[DFT-r2SCAN] tetragonal KN3 [I4/mcm]: formation energy from the elements = -0.19 eV per atom; vs experimental value: formation enthalpy -0.33 kcal/mol
[DFT-r2SCAN] HfTiSi [P4/nmm]: formation energy from the elements = -0.78 eV per atom
[r2SCAN+rVV10] Ti3Te4Se2 [P3m1]: formation energy from the elements = -0.99 eV per atom
[r2SCAN+rVV10] GaV4Te8 [F-43m]: formation energy from the elements = -0.53 eV per atom
[DFT-r2SCAN] La4Sc [R-3m]: formation energy from the elements = 0.04 eV per atom
[DFT-r2SCAN] Ta14NbV [Cmmm]: formation energy from the elements = 0.01 eV per atom
[DFT-r2SCAN] SrMgPt [P4/nmm]: formation energy from the elements = -0.80 eV per atom
[DFT-r2SCAN] HfPd9Bi2 [P4/mmm]: formation energy from the elements = -0.44 eV per atom
[DFT-r2SCAN] Cr2PaIO8 [Cmmm]: formation energy from the elements = -2.06 eV per atom
[DFT-r2SCAN] Hf5Co4In [P4/mmm]: formation energy from the elements = -0.36 eV per atom
[r2SCAN+rVV10] Ta2SiTe4 [P21/c]: formation energy from the elements = -0.45 eV per atom
[DFT-r2SCAN] AuIn2S3Cl [R-3m]: formation energy from the elements = -0.71 eV per atom
[r2SCAN+rVV10] C16H16Se4 [P21/c]: formation energy from the elements = 0.23 eV per atom
[r2SCAN+rVV10] AsO2 [P21/m]: formation energy from the elements = -1.25 eV per atom; vs experimental value: As2O4 (phase not stated): formation enthalpy -734.8 kJ/mol (298 K)
[r2SCAN+rVV10] La3CuSe6 [P21/m]: formation energy from the elements = -1.84 eV per atom
[DFT-r2SCAN] LaCu4P3 [P4/mmm]: formation energy from the elements = -0.56 eV per atom
[DFT-r2SCAN] Zr6CuAg [I4/mmm]: formation energy from the elements = -0.04 eV per atom
[DFT-r2SCAN] Ti2MoSn [P4/mmm]: formation energy from the elements = -0.31 eV per atom
[r2SCAN+rVV10] K2TlInTe4 [I-42m]: formation energy from the elements = -0.77 eV per atom
[DFT-r2SCAN] YScS3 [Pnma]: formation energy from the elements = -2.25 eV per atom
[DFT-r2SCAN] SrN2 [C2/c]: formation energy from the elements = -0.65 eV per atom
[DFT-r2SCAN] Ca3Rh7B2 [R-3m]: formation energy from the elements = -0.53 eV per atom
[r2SCAN+rVV10] TlCeAlS4 [P21/m]: formation energy from the elements = -1.40 eV per atom
[r2SCAN+rVV10] C8H8CuN6O4 [P21/c]: formation energy from the elements = -0.09 eV per atom